We ran r2SCAN on monoclinic P21/c ZrO$_{2}$ with 6.25% cation-site Y doping and 1.56% of O sites vacant for charge compensation (stress-free, one quasi-random Zr30Y2O63 cell) (remark: not checked against measurements) and found that its total energy difference with respect to the polar Pca2_1 polymorph is -42.3 meV per formula unit.